[PET-OMAD-S (machine-learned potential)] Ca2Rh in I4/mcm, neutral Rh vacancy, 24-atom cell, Ca-rich: E_f = 0.11 eV
[MACE-MPA-0 (machine-learned potential)] GaAg2Ba4 in #166, neutral Ba vacancy (13-fold site), pure-element reservoirs, 28-atom supercell: E_f = 1.44 eV
[DFT-r2SCAN] Sc3InAl2N6 in P-3m1, neutral Al-on-Sc antisite (site 2 of 2), 48-atom cell, from the pure elements: E_f = 2.00 eV
[DFT (LDA)] BiCd2YO6 in #146, neutral O self-interstitial, pure-element reservoirs, 30-atom supercell (remark: doubtful: it includes the strain energy of another functional's geometry): E_f = 0.80 eV